r2SCAN run on Ca4Al2Mn2O11 [P4/mmm] (remark: not the ground state; doubtful: it includes the strain energy of another functional's geometry) finished: E_form = -2.85 eV atom⁻¹
PBE run on AlGaAs2 [Cm], Cm order with 50% unlike pairs (remark: doubtful: it includes the strain energy of another functional's geometry) finished: E_form = -0.40 eV atom⁻¹
PET-MAD-S 1.6 (machine-learned potential) run on MgSiP2 [R-3m] finished: E_form = -0.27 eV atom⁻¹
MS2 run on BAl2PAs2 [Imm2] (remark: doubtful: it includes the strain energy of another functional's geometry) finished: E_form = -0.34 eV atom⁻¹
r2SCAN run on CoPtSi2 [Pm] (remark: doubtful: it includes the strain energy of another functional's geometry) finished: E_form = -0.59 eV atom⁻¹
PBE run on IrRuNi2Si4 [Pm] finished: E_form = -0.54 eV atom⁻¹
PET-MAD-S 1.6 (machine-learned potential) run on CaMgS2 [Imma] finished: E_form = -2.05 eV atom⁻¹
SevenNet-0 (machine-learned potential) run on Ru2NbN3 [P-3m1] (remark: doubtful: it relaxed to a cell whose proportions differ from the given one's by over 8%) finished: E_form = 0.04 eV atom⁻¹
PBE+U run on MgMnSnO4 [Imma] finished: E_form = -2.39 eV atom⁻¹
PBE run on MgH2TeO5 [C2/c] (remark: doubtful: it includes the strain energy of another functional's geometry) finished: E_form = -1.20 eV atom⁻¹
MACE-MPA-0 (machine-learned potential) run on Sr4ScNbS8 [C2/m] finished: E_form = -1.70 eV atom⁻¹
LAK run on Hf3WO8 [C222] finished: E_form = -3.31 eV atom⁻¹
SevenNet-l3i5 (machine-learned potential) run on TiVC2 [Imma] finished: E_form = -0.67 eV atom⁻¹
PET-MAD-S 1.6+D3(BJ) (machine-learned potential) run on Mg2SnGeN4 [Pc] finished: E_form = -0.68 eV atom⁻¹
PBE+D3(BJ) run on WSbBr [P-6m2] finished: E_form = 0.29 eV atom⁻¹
PBE run on PbTi2ZrS6 [P4/mmm] finished: E_form = -0.82 eV atom⁻¹